Simulation summary

| Crystal | Symmetry | System | Functional | Remark | Result |
|---|---|---|---|---|---|
| TlBiTe2 (thallium bismuth telluride) | R-3m | (11-20)-oriented surface, 6.7 Å slab | PET-OMat-S (machine-learned potential) | - | E_surf 0.4 J/m² |
| TiTaNbC3 (titanium tantalum niobium carbide) | Imm2 | - | GGA-PBE | doubtful: it includes the strain energy of another functional's geometry | formation energy per atom -0.7 eV per atom |
| WS2 (tungsten sulfide) | - | 2D form | rev-vdW-DF2 | - | CBM depth below vacuum 4.0 eV |
| In3Al3P3SbAs2 | Pm | - | PBE+D3(BJ) | doubtful: it includes the strain energy of another functional's geometry | energy of mixing ΔE_mix (reference states: InAlPAs and InAlPSb, both in space group Pmm2) 5.997 meV per atom |
| W3Mo2Si10 (tungsten molybdenum silicide) | C2/m | - | GGA-PBEsol | - | lattice constant a 8.449 Å; unit-cell edge length b 3.200 Å; unit-cell edge length c 15.00 Å; β (conventional cell) 99.18 degrees |
| ZnO (zinc oxide) | - | (10-10)-cut slab, thickness ≈ 14 Å, Ni substituted for the outermost Zn | r²SCAN | - | CBM depth below vacuum 4.6 eV |
| Sn2GeSi | R3m | (11-20) surface, 6.4 Å film, hydrogen-capped | HSE | - | CBM depth below vacuum 3.2 eV |
| W2MoS4Se2 | - | Sb_Se (next to 2 Mo and 1 W) in a sheet, 1 out of 6 | LDA | doubtful | work function Φ 5.9 eV |
| Hf3TiS8 (hafnium titanium sulfide) | P2/m | neutral Ti_i, supercell of 24 atoms | GGA-PBE | doubtful: the moment doesn't fit the electron count, so bands are partly filled on this k-mesh | calculated largest energy gap near the Fermi level 0.248 eV; calculated occupied-unoccupied gap 0.000 eV |
| Ga8Se5S3 | P3m1 | - | LDA | - | calculated largest energy gap near the Fermi level 0.805 eV; calculated occupied-unoccupied gap 0.805 eV |
| HfSn3O8 (hafnium tin oxide) | Cmmm | neutral H_i, pure-element reservoirs, 24-atom supercell | GGA-PBE | - | formation energy 0.9 eV |
| SnSSe | P3m1 | Al_Sn (next to 6 S), 1 out of 8 | LDA | - | calculated occupied-unoccupied gap 0.000 eV |